DFT results

According to LC-ωPBE, K2NiF4-type Ca2GeO4 (space group I4/mmm) has a theoretical bandgap of 10.68 eV.